- CoBe3 (I4/mmm): r2SCAN meta-GGA avg. Bader charge (Co) -4.32 e, avg. Bader charge (Be) 1.44 e
- Au2 Ca2 La1 (P2_1/m): r2SCAN meta-GGA avg. Bader charge (Ca) 1.32 e, avg. Bader charge (La) 1.25 e, avg. Bader charge (Au) -1.95 e
- Al1 Au3 V1 (P-1): r2SCAN meta-GGA avg. Bader charge (V) 1.10 e, avg. Bader charge (Au) -1.02 e, avg. Bader charge (Al) 1.97 e
- K1 La1 Mg1 S3 (Pnma): r2SCAN+rVV10 avg. Bader charge (K) 0.82 e, avg. Bader charge (La) 1.94 e, avg. Bader charge (Mg) 1.66 e, avg. Bader charge (S) -1.47 e
- phi-Mn3Al10: r2SCAN meta-GGA avg. Bader charge (Mn) -2.09 e, avg. Bader charge (Al) 0.63 e
- Ca2SeAt2 (R-3m): r2SCAN+rVV10 avg. Bader charge (Ca) 1.49 e, avg. Bader charge (Se) -1.53 e, avg. Bader charge (At) -0.73 e
- O6 Pd1 Te1 Ti1 (P-31c): r2SCAN meta-GGA avg. Bader charge (Pd) 1.24 e, avg. Bader charge (Ti) 2.35 e, avg. Bader charge (Te) 3.42 e, avg. Bader charge (O) -1.17 e
- Au1 Ca1 Lu1 Te3 (P2_1/m): r2SCAN+rVV10 avg. Bader charge (Ca) 1.48 e, avg. Bader charge (Lu) 1.80 e, avg. Bader charge (Au) -0.39 e, avg. Bader charge (Te) -0.96 e
- Ba2 O11 V3 Y1 (P2_1/c): r2SCAN meta-GGA avg. Bader charge (Ba) 1.68 e, avg. Bader charge (Y) 2.31 e, avg. Bader charge (V) 2.23 e, avg. Bader charge (O) -1.13 e
- O7 Pr2 Sc2 Sr1 (I4/mmm): r2SCAN meta-GGA avg. Bader charge (Sr) 1.63 e, avg. Bader charge (Pr) 2.16 e, avg. Bader charge (Sc) 2.05 e, avg. Bader charge (O) -1.44 e
- YPt2GeSi (P4/nmm): r2SCAN meta-GGA avg. Bader charge (Y) 1.83 e, avg. Bader charge (Pt) -1.55 e, avg. Bader charge (Ge) 0.27 e, avg. Bader charge (Si) 1.00 e
- Al3 Au1 Hf3 Ni1 Pd1 (P-6): r2SCAN meta-GGA avg. Bader charge (Hf) 1.65 e, avg. Bader charge (Ni) -3.26 e, avg. Bader charge (Pd) -2.61 e, avg. Bader charge (Au) -2.78 e, avg. Bader charge (Al) 1.23 e
- Ca3 P4 Si1 (Pnma): r2SCAN meta-GGA avg. Bader charge (Ca) 1.44 e, avg. Bader charge (Si) 1.90 e, avg. Bader charge (P) -1.56 e
- LaTiO2N (P1): r2SCAN meta-GGA avg. Bader charge (La) 2.07 e, avg. Bader charge (Ti) 2.20 e, avg. Bader charge (O) -1.33 e, avg. Bader charge (N) -1.61 e
- Ag1 Ca1 Si1 (Imm2): r2SCAN meta-GGA avg. Bader charge (Ca) 1.37 e, avg. Bader charge (Ag) -0.68 e, avg. Bader charge (Si) -0.70 e
- Sn1 Te5 Y5 (C2/m): r2SCAN+rVV10 avg. Bader charge (Y) 1.75 e, avg. Bader charge (Sn) -1.99 e, avg. Bader charge (Te) -1.35 e